IrAl₃ [P6₃/mmc, no. 194], rearranged defect that began as N on Al's site, initial site: Al, Wyckoff 2b
functional: RPBE + defect scattering theory
remark: not checked against measurements; the lattice has imaginary phonons in one or more functionals; may not be converged with the cell's size; a host atom left its site as it relaxed; may depend on the cell's size
Tr(Δρ0)/(3c) (c → 0): 97.7 μΩ cm per at.%